compound & space group & method & bulk modulus K [GPa] \\
\hline
Cu5PdGe5O14(CO4) & P1 & r2SCAN+U & 69 \\